Simulation summary

- antipolar o-ZrO$_2$ (Pbca) with Ge substituted at 6.25% of the cation sites, lattice-matched to the polar phase's (111) plane under -2% biaxial strain, own minimum-energy orientation, cation disorder from a single Zr$_{30}$Ge$_2$O$_{64}$ SQS: r2SCAN+rVV10 (remark: not checked against measurements) energy relative to the polar orthorhombic Pca2_1 film -7.3 meV per formula unit
- Ce:Hf$_{0.5}$Zr$_{0.5}$O$_2$ in the non-polar Pbcn phase, 6.25% Ce on cation sites, lattice-matched to the polar phase's (001) plane under -3% biaxial strain, own minimum-energy orientation, cation disorder from a single Hf$_{15}$Zr$_{15}$Ce$_2$O$_{64}$ SQS: HSE06 on r2SCAN+rVV10 geometries (remark: not checked against measurements) energy relative to the polar orthorhombic Pca2_1 film -46.1 meV per formula unit
- orthorhombic antipolar Hf$_{0.5}$Zr$_{0.5}$O$_2$ (space group No. 61, Pbca) containing scandium on 6.25% of its cation sites and charge-balancing oxygen vacancies on 1.56% of its O sites, lattice-matched to the polar phase's (111) plane under +2% biaxial strain, own minimum-energy orientation, cation disorder from a single Hf$_{15}$Zr$_{15}$Sc$_2$O$_{63}$ SQS: HSE06 on r2SCAN+rVV10 geometries (remark: not checked against measurements) energy relative to the polar orthorhombic Pca2_1 film -0.1 meV per formula unit
- antipolar orthorhombic (Pbca) HfO2 with Ti on 6.25% of the cation sites, clamped to the polar phase's (111) plane at -1% biaxial strain, in its own lowest orientation, one quasi-random Hf30Ti2O64 cell: DFT (LDA) (remark: not checked against measurements) energy relative to the polar orthorhombic Pca2_1 film -21.2 meV per formula unit
- orthorhombic antipolar ZrO$_2$ (space group No. 61, Pbca) containing calcium on 3.12% of its cation sites and charge-balancing oxygen vacancies on 1.56% of its O sites, lattice-matched to the polar phase's (111) plane under -3% biaxial strain, own minimum-energy orientation, cation disorder from a single Zr$_{31}$CaO$_{63}$ SQS: DFT (LDA) (remark: not checked against measurements) energy relative to the polar orthorhombic Pca2_1 film -20.7 meV per formula unit
- Ti:Hf$_{0.5}$Zr$_{0.5}$O$_2$ in the non-polar Pbcn phase, 6.25% Ti on cation sites, lattice-matched to the polar phase's (001) plane under 0% biaxial strain, own minimum-energy orientation, cation disorder from a single Hf$_{15}$Zr$_{15}$Ti$_2$O$_{64}$ SQS: DFT-PBEsol (remark: not checked against measurements) energy relative to the polar orthorhombic Pca2_1 film 80.7 meV per formula unit
- Pca2₁ ZrO$_2$, epitaxially strained to the (111) plane of the polar phase at -2% biaxial strain, in its own lowest-energy orientation: DFT-PBEsol (remark: not checked against measurements) energy relative to the polar orthorhombic Pca2_1 film -0.4 meV per formula unit
- tetragonal (P42/nmc) HfO2 with Ce on 6.25% of the cation sites, clamped to the polar phase's (111) plane at +3% biaxial strain, in its own lowest orientation, one quasi-random Hf30Ce2O64 cell: r2SCAN+rVV10 (remark: this method missed its lab check; the tetragonal cell is distorted, and is tetragonal only on average) energy relative to the polar orthorhombic Pca2_1 film 6.0 meV per formula unit
- monoclinic P21/c ZrO$_2$ with 3.12% cation-site Sr doping and 1.56% of O sites vacant for charge compensation, lattice-matched to the polar phase's (001) plane under +3% biaxial strain, own minimum-energy orientation, cation disorder from a single Zr$_{31}$SrO$_{63}$ SQS: HSE06 on r2SCAN+rVV10 geometries (remark: not checked against measurements) energy relative to the polar orthorhombic Pca2_1 film -112.4 meV per formula unit
- orthorhombic antipolar HfO$_2$ (space group No. 61, Pbca) containing barium on 3.12% of its cation sites and charge-balancing oxygen vacancies on 1.56% of its O sites, lattice-matched to the polar phase's (001) plane under -3% biaxial strain, own minimum-energy orientation, cation disorder from a single Hf$_{31}$BaO$_{63}$ SQS: DFT (LDA) (remark: not checked against measurements) energy relative to the polar orthorhombic Pca2_1 film -91.2 meV per formula unit
- monoclinic (P21/c) Hf0.5Zr0.5O2 with Al on 6.25% of the cation sites and compensating vacancies on 1.56% of the O sites, clamped to the polar phase's (001) plane at -2% biaxial strain, in its own lowest orientation, one quasi-random Hf15Zr15Al2O63 cell: DFT-PBEsol (remark: not checked against measurements) energy relative to the polar orthorhombic Pca2_1 film -39.0 meV per formula unit
- monoclinic HfO$_2$, space group P21/c, epitaxially strained to the (001) plane of the polar phase at 0% biaxial strain, in its own lowest-energy orientation: DFT (r2SCAN) (remark: not checked against measurements) energy relative to the polar orthorhombic Pca2_1 film -53.4 meV per formula unit
- t-Hf$_{0.5}$Zr$_{0.5}$O$_2$:Gd (P42/nmc) with 6.25% Gd on the cation sublattice and 1.56% charge-compensating V_O on the O sublattice, lattice-matched to the polar phase's (111) plane under 0% biaxial strain, own minimum-energy orientation, cation disorder from a single Hf$_{15}$Zr$_{15}$Gd$_2$O$_{63}$ SQS: r2SCAN+rVV10 (remark: this method missed its lab check; the tetragonal cell is distorted, and is tetragonal only on average) energy relative to the polar orthorhombic Pca2_1 film 16.5 meV per formula unit
- ZrO$_2$ with the monoclinic P21/c structure and 6.25% cationic substitution by Ti, lattice-matched to the polar phase's (001) plane under -2% biaxial strain, own minimum-energy orientation, cation disorder from a single Zr$_{30}$Ti$_2$O$_{64}$ SQS: DFT-PBEsol (remark: not checked against measurements) energy relative to the polar orthorhombic Pca2_1 film -47.2 meV per formula unit
- orthorhombic antipolar ZrO$_2$ (space group No. 61, Pbca) containing barium on 3.12% of its cation sites and charge-balancing oxygen vacancies on 1.56% of its O sites, lattice-matched to the polar phase's (001) plane under +1% biaxial strain, own minimum-energy orientation, cation disorder from a single Zr$_{31}$BaO$_{63}$ SQS: DFT (r2SCAN) (remark: not checked against measurements) energy relative to the polar orthorhombic Pca2_1 film -14.5 meV per formula unit
- monoclinic (P21/c) HfO2 with Ca on 3.12% of the cation sites and compensating vacancies on 1.56% of the O sites, clamped to the polar phase's (111) plane at -1% biaxial strain, in its own lowest orientation, one quasi-random Hf31CaO63 cell: DFT-PBEsol (remark: not checked against measurements; the monoclinic phase is strongly distorted) energy relative to the polar orthorhombic Pca2_1 film 24.6 meV per formula unit